Computed values

formula  space group  system  method  result
Pt3PdSi4  Pm  -  GGA-PBEsol  density of states within about 0.2 eV of the Fermi level 0.232 states/eV per atom
CSi5  I-4m2  uniaxial [001] strain of +1%  GFN1-xTB (tight binding)  volume 18 Å³/atom
CaO6Sn2Sr  P4/mmm  -  MACE-MPA-0 (machine-learned potential)  volume 14 Å³/atom
HfZrCl6  P312  at 6 GPa  PBE+D3(BJ)  lattice constant a 5.828 Å; lattice constant c 5.581 Å; density 4.880 g/cm³; mean distance to the nearest neighbour 2.470 Å; shortest distance from Cl to its first shell of neighbours 2.466 Å; longest distance from Cl to its first shell of neighbours 2.500 Å